crystal; case; method; remark; initial-state zinc 1s core-electron binding energy minus its mean value in the film without defects [eV]; initial-state zinc 1s core-electron binding energy minus that of the same atom without the defect [eV]
amorphous Ga-Zn oxide (Ga:Zn = 1:2); "Zn atom (bonded to 4 O; 3.82 Å from the defect) at an O vacancy holding one H (charge -1; as H on metal; the missing O was bonded to 1 Ga and 3 Zn; nearest metals Zn at 1.8 Å, Zn at 1.9 Å, Ga at 2.3 Å, Zn at 2.4 Å and Zn at 3.3 Å)"; DFT (r2SCAN); "not checked against measurements; a learned potential made the glass; metals trap two of the electrons, and in HSE06 such forms are almost never as stable as charge +1; includes a lasting rearrangement of the glass; without the cell's charged background, about 0.2 eV higher per unit of positive charge; with the core hole its sign may differ"; 0.07; -0.03